Task: estimate the RPBE//r2SCAN+rVV10 result for the reaction O-H* + O-Sn(iPr)(NMe2)2* → (O)2Sn(iPr)(NMe2)* + HNMe2 (later ligand exchange; following O-H* + Sn(iPr)(NMe2)3 → O-Sn(iPr)(NMe2)2* + HNMe2; the grafted Sn is bonded to one O of the surface) on a-SiO₂ at a surface coverage of 4.1 OH/nm² (lateral cell size 1.45 nm²) (remark: not checked against measurements; one patch of a glass that a learned potential made).
Answer: reaction energy to the infinitely separated products, at the most favorable site found -0.25 eV

Q: What does harmonic transition-state theory on r2SCAN+rVV10//rev-vdW-DF2 give for CH₃OH* → CH₃O* + H* on Mo(321) already carrying 10.8 × 10¹⁴ F adatoms/cm² (lateral cell area: 1.11 nm²) (remark: the same calculation in rev-vdW-DF2 missed its lab check on clean surfaces' barriers; any barrier to entering the layer is left out)?
A: The log₁₀ of the reaction probability per gas-surface collision at 300 °C, without blocking by the layer is -1.6.

Q: What does GGA-PBEsol give for Sc,H-codoped polar orthorhombic Hf₀.₅Zr₀.₅O₂ (Pca2₁) with Sc on 6.25% of cation sites and H on 3.12% of anion sites (unstressed, one Hf₁₅Zr₁₅Sc₂O₆₂H₂ SQS, uniform polarization inversion, polar → tetragonal → reversed polar) (remark: the same calculation in r2SCAN+rVV10 missed its lab check; real films switch at far lower fields)?
A: The intrinsic E_c from the steepest slope of the path (forward) is 13.0 MV/cm and the theoretical intrinsic coercivity from the steepest slope of the polarization-reversal path, backward is 12.2 MV/cm.

Task: estimate the r²SCAN result for an ordered alloy with S substituting for 1 of 16 Cu atoms in Cu (Fm3̄m) (charge-neutral Cu₁₅S supercell (Im-3m) under uniaxial tensile stress along [110]).
Answer: E_strain at tensile strain ε = 1% 0.4 meV per atom, E_strain at tensile strain ε = 2.5% 2.4 meV per atom, E_strain at tensile strain ε = 5% 8.1 meV per atom, E_strain at tensile strain ε = 6.2% 11.5 meV per atom, E_strain at tensile strain ε = 7.5% 15.2 meV per atom and E_strain at tensile strain ε = 8.8% 18.8 meV per atom

Q: What does HSE give for a Nb atom occupying a Zr lattice site neighboring a F atom occupying an O lattice site in monoclinic ZrO₂ (charge 0, spin 1, on the O site with 3 Zr at a mean 2.09 Å, about C1 symmetry, nucleus: Nb with 6 O at 2.09 to 2.28 Å and 1 F at 2.22 Å, part of the defect and with the most spin) (remark: transition-metal guests' couplings missed their lab check; much of the isotropic part may be the PAW potential's error; the PAW potential put a test molecule's isotropic part far off; the orbital term is left out, and may be large)?
A: The isotropic part of the ⁹³Nb hyperfine tensor is -274 MHz.

Q: What does r2SCAN on HSE06 geometries give for a missing O atom neighboring a F atom occupying an O lattice site in HfO₂ (hafnium oxide) (Pca2₁) (charge 0, spin 1/2, on the O site with 3 Hf at a mean 2.10 Å and the O site with 4 Hf at a mean 2.18 Å, about C1 symmetry, nucleus: O with 3 Hf at 2.03 to 2.12 Å, 4.37 Å from the atom with the most spin) (remark: the electron may be partly the host's own; in a test radical the isotropic part was over 25% off the all-electron value)?
A: The ¹⁷O isotropic hyperfine coupling constant is -7.49 MHz and the axial component of the ¹⁷O hyperfine tensor, (A∥ − A_iso)/2 is -2.03 MHz.

Task: estimate the PBE0-D3(BJ)/SMD//B3LYP-D4 result for the aqueous cleavage of the Sn-O bond of Sn(OH)3-OZn(OH)(H2O)2 (a cluster model of an oxide of In, Ga, Zn or Sn, such as IGZO or ITO) by H3PO4 (3 further explicit waters, etchant at 1 mol/L, a path on which the metal first binds the new group) (remark: this method missed its lab check; the metal has fewer neighbors than in many solids, so may react far more easily than its film; the metal may hold too few waters; ωB97M-V's barriers on metals are below measured ones; forms with a further bridge, which can be much lower, were left out).
Answer: Gibbs energy of activation at 25 °C taken as the largest increase from the reactants or any preceding minimum 46.4 kJ mol⁻¹ and log₁₀(k_TST/s⁻¹) per bond (25 °C, [etchant] = 1 M) 4.7

Task: estimate the r2SCAN+rVV10 on r2SCAN geometries result for the recoil ejection of O from the surface of (111) surface of aluminum, initially bare, with 7.3 oxygen atoms added per square nanometer (O knocked outward at 0° to the surface normal, no atom higher, 3 O-Al bonds to the substrate, 0.83 nm² supercell at 0 K) (remark: the same calculation in r2SCAN missed its lab check on differences between elements' cohesive energies).
Answer: unrelaxed removal energy of neutral O (all atoms fixed) 8.35 eV

Task: estimate the ωB97X-D3(BJ) result for gaseous Co(CO)(NO)(PMe3) (name: carbonyl(nitrosyl)(trimethylphosphine)cobalt).
Answer: net atomic charge of cobalt in the Hirshfeld scheme 0.01 e, Hirshfeld charge of the carbonyl ligand -0.06 e, Hirshfeld charge on the nitrosyl ligand -0.24 e and Hirshfeld charge on the PMe3 ligand 0.29 e

Task: estimate the HISS result for a Mg atom occupying a Si lattice site neighboring antisite C on the Si sublattice in 4H-SiC (hk configuration on Si sites, total magnetic moment 3 μ_B for q = +1 and 2 μ_B for q = 0) (remark: the spin is unsure).
Answer: ΔQ in the one-dimensional configuration coordinate diagram (+1/0) 0.90 amu^½ Å and maximum atomic displacement between charge states +1 and 0 0.10 Å

Q: What does HSE06 on r2SCAN+rVV10 geometries give for P21/c Hf₀.₅Zr₀.₅O₂ with 6.25% of the cations replaced by Al, charge-balanced by O vacancies at 1.56% site concentration (on a (001) polar-phase template at +1% epitaxial strain, in its own energetically favored orientation, one Hf₁₅Zr₁₅Al₂O₆₃ quasirandom configuration) (remark: not checked against measurements)?
A: The total energy relative to the ferroelectric orthorhombic (Pca2_1) film is -60.1 meV per formula unit.

Task: estimate the result of a mean-field microkinetic model on rev-vdW-DF2 (worse than guessing on published processes) for the thermal AB cycle for Ir ALD on Ir(100) (A: (MeCp)Ir(chd), B: H₂O) (doses: 10 Pa for 2 s then 100 Pa for 10 s, with 5 s purges, chd: 1,3-cyclohexadiene) (remark: this model missed its lab check; the precursor already loosens a ligand as it lands; the model has no sink for the precursor's carbon, so any that stays limits growth; self-limited growth).
Answer: net GPC (Ir, 300 °C) 2.8 atoms/nm² and net GPC (Ir, 400 °C) 2.7 atoms/nm²

Q: What does r2SCAN+rVV10 give for Ru_3 supported on CH₃-passivated Si(111), every top-layer Si atom capped by a single CH₃ (unreacted adsorbed state) (remark: this method missed its lab check; may include a change of the surface itself; an atom lies within the surface; the lowest form lies wholly beneath the top layer; the two forms lie at unlike depths, so it's no preference of shape; the flat form isn't level)?
A: The total energy difference, heaped or upright configuration minus flat-lying configuration is 9.08 eV.

Task: estimate the r2SCAN + T-matrix and Boltzmann transport result for interstitial Si in beta-Ga2O3 (C2/m) (charge +4, no free-carrier scattering, 1e20 defects/cm³) (remark: this method missed its lab check on dopants that give free carriers; the defect's scattering is probably a little low; the longest shear waves are probably too slow; rough, as a distortion around the defect is nearly unstable).
Answer: mean inverse phonon lifetime at 1 THz from defect-induced force-constant changes alone 350 ns⁻¹

Task: estimate the r2SCAN+rVV10 result for a vanadium atom occupying a Hf lattice site in 1T-HfS₂.
Answer: Q_Bader(V), q = +1 1.72 e, Q_Bader(V), q = 0 1.67 e and Q_Bader(V), q = -1 1.56 e

Q: What does RPBE//rev-vdW-DF2 give for the surface reaction AlCl₂I* → AlClI* + Cl* over η2-CuAl(001) (Al/Cu termination, b < c < a setting) (remark: this method puts whole depositions too far uphill)?
A: The reaction energy relative to isolated adsorbed species, without coadsorbate interactions is 0.13 eV.